Simulation summary

We ran optB86b-vdW on r²SCAN geometries on Ru migration by the interstitial mechanism in Ni3Si [Pm-3m] (remark: not checked against measurements) and found that its energy of the true interstitial relative to the lowest-energy configuration, in which it occupies a host site is 0.94 eV.

We ran RPBE on r²SCAN geometries on Nb hopping between interstitial positions in cubic RuSi [Pm-3m] (remark: not checked against measurements) and found that its energy of the true interstitial relative to the lowest-energy configuration, in which it occupies a host site is 1.56 eV.

When Os migration by the interstitial mechanism in Pd2Si [P-62m] is calculated with RPBE on r²SCAN geometries (remark: not checked against measurements), the energy of the true interstitial relative to the lowest-energy configuration, in which it occupies a host site is 0.28 eV.

When Ta migration by the interstitial mechanism in MoC [P-6m2] is calculated with RPBE on r²SCAN geometries (remark: not checked against measurements), the energy of the true interstitial relative to the lowest-energy configuration, in which it occupies a host site is 1.25 eV.